compound, method, remark, surface exchange barrier [eV]
a single Ru adatom on one layer of pseudomorphic Pd on Cu(111), r2SCAN+rVV10, "not checked against measurements; a lower site may have been missed; the adatom is metastable, as it's lower once it enters or rearranges the surface; it may sink or react before it hops; the adatom is partly embedded, or the surface buckles under it; the added element's arrangement is assumed", 0.508